Computed values

Q: What does GGA-PBEsol give for a scandium atom occupying a tantalum lattice site (site 2 of 3) in titanium tantalum aluminum carbide (TiTa5Al2C4) [P-3m1] (1 in 20)?
A: The substitution energy E_sub is -0.16 eV.

Q: What does r²SCAN give for a silicon atom occupying an aluminum lattice site in manganese aluminum fluoride (MnAlF5) [Cmcm] (1 in 6)?
A: The substitution energy E_sub is 5.08 eV.

Q: What does r²SCAN give for Au substituting for Cu in Cu2CdGeTe4 [I-42m] (1 in 8)?
A: The substitution energy E_sub is 0.35 eV.

Q: What does HSE06 give for a gallium atom occupying a silicon lattice site in LiInSi2O6 clinopyroxene (1 in 8) (remark: doubtful: it includes the strain energy of another functional's geometry)?
A: The substitution energy E_sub is 6.11 eV.

Task: estimate the r²SCAN-L result for Ni substituting for Co in CaRuCoSi2 [I-4m2] (1 in 5) (remark: doubtful: it includes the strain energy of another functional's geometry).
Answer: substitution energy E_sub -0.31 eV

Q: What does MACE-MPA-0 (machine-learned potential) give for a zinc atom occupying a silver lattice site (6-fold site) in AgTeO3 [P21/m] (1 in 8)?
A: The substitution energy E_sub is -1.52 eV.

Q: What does GGA-PBEsol give for a magnesium atom occupying an indium lattice site (next to 4 Ga and 8 In) in In-Ga-Bi compound In6GaBi [P4/mmm] (1 in 24)?
A: The substitution energy E_sub is -0.25 eV.

Q: What does MACE-MPA-0 (machine-learned potential) give for Si substituting for As (site 4 of 7) in Ga4Al3As7 [Imm2] (1 in 14)?
A: The substitution energy E_sub is 1.08 eV.

Task: estimate the MACE-MPA-0 (machine-learned potential) result for a gold atom occupying a mercury lattice site in mercury rhodium fluoride (HgRhF6) [R-3] (1 in 4).
Answer: substitution energy E_sub 1.93 eV

Task: estimate the r²SCAN result for a manganese atom occupying a zirconium lattice site in WC-type ZrTe (1 in 18).
Answer: substitution energy E_sub 2.04 eV

Q: What does LDA give for a lead atom occupying a bismuth lattice site in iridium bismuth sulfide (IrBiS) [Pca21] (1 in 8) (remark: doubtful: it includes the strain energy of another functional's geometry)?
A: The substitution energy E_sub is 0.58 eV.

Q: What does SevenNet-l3i5 (machine-learned potential) give for a tellurium atom occupying a sulfur lattice site (next to 2 Sn and 1 Zr) in ZrSn3S4Se4 [C2/m] (1 in 8)?
A: The substitution energy E_sub is 0.54 eV.

Task: estimate the r²SCAN+rVV10 result for Se substituting for Cl (site 2 of 2) in SrTl2SnCl6 [R3] (1 in 18) (remark: doubtful: it relaxed to a cell whose proportions differ from the given one's by over 8%).
Answer: substitution energy E_sub 2.37 eV

Task: estimate the GGA-PBEsol result for Bi substituting for Re in a sheet of ZrReSe4 (1 in 6).
Answer: substitution energy E_sub 0.52 eV

Task: estimate the r²SCAN+rVV10 result for a cobalt atom occupying a nickel lattice site in nickel silicide (NiSi) [Pmmn] (1 in 16) (remark: doubtful: it includes the strain energy of another functional's geometry).
Answer: substitution energy E_sub -0.05 eV

Task: estimate the LDA result for an indium atom occupying a tin lattice site (site 5 of 5) in ordered Sn0.3125Ge0.6875 [Pm] (1 in 10) (remark: doubtful: it includes the strain energy of another functional's geometry).
Answer: substitution energy E_sub 0.13 eV

Task: estimate the r²SCAN-L result for a tantalum atom occupying a niobium lattice site (site 2 of 5) in Nb-Mo-In compound Nb14MoIn [P4/mmm] (1 in 28) (remark: doubtful: it includes the strain energy of another functional's geometry).
Answer: substitution energy E_sub 0.03 eV

Task: estimate the GGA-PBEsol result for Cu substituting for Ir in Ca2RuIrSn4 [Amm2] (1 in 4).
Answer: substitution energy E_sub 0.73 eV

Q: What does GGA-PBEsol give for a molybdenum atom occupying a niobium lattice site in Ca-Nb-Ru compound CaNb2Ru3 [P4/mmm] (1 in 8)?
A: The substitution energy E_sub is 1.27 eV.

Task: estimate the HSE06 result for a silicon atom occupying an aluminum lattice site in Rh-Ga-Al compound RhGa4Al [I4/mcm] (1 in 4).
Answer: substitution energy E_sub 0.46 eV

Q: What does vdW-DF-cx give for a lead atom occupying an indium lattice site in Ca-Pd-In compound Ca2PdIn [P4/mmm] (1 in 8) (remark: doubtful: it includes the strain energy of another functional's geometry)?
A: The substitution energy E_sub is -0.16 eV.

Q: What does LDA give for a zirconium atom occupying a ruthenium lattice site in rutile RuO2 (1 in 8) (remark: doubtful: it includes the strain energy of another functional's geometry)?
A: The substitution energy E_sub is -5.85 eV.

Task: estimate the r²SCAN+rVV10 result for a hafnium atom occupying a chromium lattice site in hexagonal CrSi2 (1 in 9).
Answer: substitution energy E_sub 0.98 eV

Task: estimate the r²SCAN+rVV10 result for a magnesium atom occupying a tin lattice site in chalcopyrite ZnSnAs2 (1 in 8).
Answer: substitution energy E_sub 0.43 eV